When rhombohedral Cr3FeMn2O8 [R-3m] is calculated with r²SCAN+U, the energy offset ΔE to the next same-spin valence band is 0.01 eV.
We ran r2SCAN on 193Ir Mössbauer spectroscopy of rhombohedral Ga6IrNiBa2 [R-3m] and found that its Ir isomer shift relative to Ir metal is -0.03 mm/s.
When BiIn2GaS6 [P21/m] is calculated with r²SCAN+rVV10, the mean Bader atomic volume of bismuth is 22.4 Å³, the mean Bader atomic volume of indium is 15.0 Å³, the mean Bader atomic volume of gallium is 12.9 Å³ and the mean Bader atomic volume of sulfur is 27.5 Å³.
When rhombohedral SnAlPo [R-3m] is calculated with r²SCAN+rVV10, the cell volume per atom is 34.1 A^3/atom.
We ran r²SCAN + SOC on triclinic ThPbLi2Cl8 [P-1] and found that its VB spin splitting is 0.00 meV, its VB spin-splitting coefficient α is 0.00 eV Å, its spin splitting of the conduction band is 0.00 meV and its k-linear conduction-band spin-splitting coefficient is 0.00 eV Å.
When C15H18N2O4S [P-1] is calculated with r²SCAN+rVV10, the C 2p PDOS per atom integrated over occupied states is 2.7, the barycentre of the filled part of the C 2p band referenced to the valence band edge E_v is -4.98 eV, the H 1s PDOS per atom integrated over occupied states is 0.7, the barycentre of the filled part of the H 1s band referenced to the valence band edge E_v is -5.09 eV, the O 2p PDOS per atom integrated over occupied states is 4.5 and the barycentre of the filled part of the O 2p band referenced to the valence band edge E_v is -4.08 eV.
When Rb3Y3PuTe8 [R-3m] is calculated with r²SCAN+rVV10, the net magnetic moment μ is 0.00 Bohr magnetons per atom.
When rhombohedral PdRaF6 [R-3m] is calculated with r2SCAN, the electron band mass is 3.00 m_0.
We ran r²SCAN+U+rVV10 on monoclinic CoRbBr2F [P2_1/m] and found that its cell volume per atom is 24.6 A^3/atom.
We ran r²SCAN+rVV10 on orthorhombic VLiRb2Te4 [Fddd] and found that its V–Te nearest-neighbor distance is 2.50 Å, its Li–Te nearest-neighbor distance is 2.73 Å and its Rb–Te nearest-neighbor distance is 3.71 Å.
When orthorhombic AuNiCuO4 [Imma] is calculated with r²SCAN+U, the d(log moment)/d(log volume) is -0.09 and the B is 162 GPa.
We ran r2SCAN on tetragonal Cu3RhCa2Ge4 [P-4m2] and found that its ħω_p (intraband, unscreened) is 5.27 eV, its minimum Drude plasma frequency over polarization directions is 3.22 eV, its lowest plasmon excitation energy is 14.69 eV, its plasmonic figure of merit −ε′/ε″ at 633 nm is 0.98, its fraction of incident sunlight absorbed by an opaque specimen is 33 % and its visible light transmittance of a 10 nm film is 40 %.
We ran r2SCAN on tetragonal Sn4AuMg3Ba2 [P-4m2] and found that its ħω_p (intraband, unscreened) is 3.51 eV, its minimum Drude plasma frequency over polarization directions is 2.18 eV, its lowest plasmon excitation energy is 11.22 eV, its fraction of incident sunlight absorbed by an opaque specimen is 45 %, its visible light transmittance of a 10 nm film is 25 % and its hyperbolic bandwidth is 0.34 eV.
When Rb2SeBr4Cl2 [I4/mmm] is calculated with r²SCAN + SOC, the VB spin splitting is 0.00 meV, the VB spin-splitting coefficient α is 0.00 eV Å, the spin splitting of the conduction band is 0.00 meV and the k-linear conduction-band spin-splitting coefficient is 0.00 eV Å.
We ran r²SCAN+U shifted to the HSE06 gap on orthorhombic iron tungstate [Pbcn] and found that its static index of refraction (electronic only) is 2.34, its electronic part of the relative permittivity (ε_el) is 5.49, its index of refraction n for 589 nm light is 2.55, its Δn (long-wavelength limit) is 0.218, its birefringence at a wavelength of 589 nm is 0.294 and its direct-transition absorption onset at α = 1 × 10⁴ cm⁻¹ is 2.06 eV. In experiments on FeWO4 (ferberite), the refractive index is 2.4 (at 671 nm, Li line).
When orthorhombic Zr3PN6 [Cmc2_1] is calculated with r2SCAN, the L* is 52, the CIELAB a* is 1, the b* is -3 and the C* is 4.
When tetragonal Sn3Rh4MnSr2 [P-4m2] is calculated with r2SCAN, the resistivity × MFP, worst axis is 28.6 ×10⁻¹⁶ Ω m².
When triclinic CrZnP2O7 [P-1] is calculated with r²SCAN+U, the electron effective mass m_n* (density of states) is 0.53 m_0, the N_c at 300 K is 9.7e+18 per cm³, the gap to the next-higher conduction band in the same spin channel is 0.33 eV, the m_h* is 36 m_0, the hole density-of-states effective mass is 18 m_0 and the N_v at 300 K is 1.9e+21 per cm³.
We ran r2SCAN on tetragonal SnAu2MgBa [I-4m2] and found that its intensity reflection coefficient at 450 nm is 51 %, its intensity reflection coefficient at 550 nm is 63 %, its intensity reflection coefficient at 633 nm is 62 % and its intensity reflection coefficient at 650 nm is 63 %.
We ran r²SCAN+rVV10 on orthorhombic Au2FrAs [Cmcm] and found that its E(VB) − E(VB−1) is 0.00 eV.
When hexagonal ZnPtCa [P-62m] is calculated with r2SCAN, the imaginary part of the dielectric constant due to interband transitions at 0.5 eV is 37, the imaginary part of the dielectric constant due to interband transitions at 0.75 eV is 44, the imaginary part of the dielectric constant due to interband transitions at 1 eV is 30, the imaginary part of the dielectric constant due to interband transitions at 1.25 eV is 32, the imaginary part of the dielectric constant due to interband transitions at 1.5 eV is 30 and the imaginary part of the dielectric constant due to interband transitions at 2 eV is 17.
When trigonal In2Mg7 [P-31m] is calculated with r2SCAN, the cell volume per atom is 22.8 A^3/atom.
When Nb2Ru5Si [Pbam] is calculated with r2SCAN, the Re(ε) at 633 nm is 19 and the imaginary permittivity ε″ at 633 nm is 28.
When tetragonal AgFeSc2 [P4/mmm] is calculated with r2SCAN, the cell volume per atom is 18.1 A^3/atom.
When C14H8Cu2N14 [P21/c] is calculated with HSE06, the largest magnitude of the magnetisation integrated over one Cu-centred atomic sphere is 0.77 μB.
We ran r2SCAN on Hf5In4Al [P4/mmm] and found that its elastic tensor component C11 is 197 GPa, its elastic tensor component C12 is 62.8 GPa, its elastic tensor component C13 is 71.9 GPa, its elastic tensor component C33 is 170 GPa, its elastic tensor component C44 is 83.3 GPa and its elastic tensor component C66 is 39.6 GPa.
When cubic Mn4MoHf [F-43m] is calculated with r2SCAN, the ħω_p (intraband, unscreened) is 1.69 eV, the lowest plasmon excitation energy is 17.68 eV, the fraction of incident sunlight absorbed by an opaque specimen is 42 %, the visible light transmittance of a 10 nm film is 17 % and the mean interband ε″ (800–2500 nm) is 42.
When rhombohedral Au6PtBa12 [R-3] is calculated with r2SCAN, the elastic tensor component C11 is 29.2 GPa, the elastic tensor component C12 is 15.6 GPa, the elastic tensor component C13 is 16.6 GPa, the elastic tensor component C33 is 29.3 GPa, the elastic tensor component C44 is 9.9 GPa and the elastic tensor component C14 is -1.2 GPa.
When tetragonal CsPbBF4Br2 [P-4m2] is calculated with r²SCAN+rVV10 shifted to the HSE06 gap, the ordinary refractive index at 589 nm is 1.95 and the refractive index along the c axis at 589 nm is 1.67.
When tetragonal GaV7 [I4/mmm] is calculated with r2SCAN, the spectral position of the reflectivity minimum is 460 nm and the R at the reflectance dip is 49 %.
When monoclinic Cu2F5 [C2/c] is calculated with r2SCAN, the elastic tensor component C44 is 76.5 GPa, the elastic tensor component C55 is 27.5 GPa, the elastic tensor component C66 is 30.2 GPa, the elastic tensor component C15 is -1.3 GPa, the elastic tensor component C25 is -13.9 GPa and the elastic tensor component C35 is -21.0 GPa.
We ran r²SCAN+rVV10 shifted to the HSE06 gap on triclinic C22H36N2O8S2 [P-1] and found that its refractive index (589 nm, 53° from c) is 1.57, its refractive index at 589 nm in a direction 36° from the b axis is 1.73 and its refractive index (589 nm, 38° from c) is 1.89.